Simulation summary

Pd4P in I41/a; r2SCAN+rVV10; heat of formation -0.42 eV/atom
CsLiTeBr5Cl in #1; hybrid DFT (HSE06); heat of formation -1.11 eV/atom
Zr4CN in I41md; PET-OMat-S (machine-learned potential); heat of formation -0.97 eV/atom
Ni7Cu2 in #189; hybrid DFT (HSE06) (remark: doubtful: it includes the strain energy of another functional's geometry); heat of formation 0.03 eV/atom
Mg2CdHg5Se2Te6 in #1; PET-MAD-S 1.6+D3(BJ) (machine-learned potential); heat of formation -0.46 eV/atom
MoInO4 in #65; DFT (r2SCAN); heat of formation -1.96 eV/atom
LiBaBi in #194; PBEsol+D3(BJ) (remark: doubtful: it includes the strain energy of another functional's geometry); heat of formation -0.88 eV/atom
In2AlTe3 in #12; r2SCAN+D3(BJ); heat of formation -0.44 eV/atom
Y2MnS4 in Fd-3m; PET-OMat-S (machine-learned potential); heat of formation -1.67 eV/atom
Pd3PtNi6 in #6; MACE-MPA-0 (machine-learned potential); heat of formation 0.03 eV/atom
CdHgZn3S5 in #6; SevenNet-l3i5 (machine-learned potential); heat of formation -0.61 eV/atom
NP-LaPdSn; PET-MAD-S 1.6 (machine-learned potential); heat of formation -0.99 eV/atom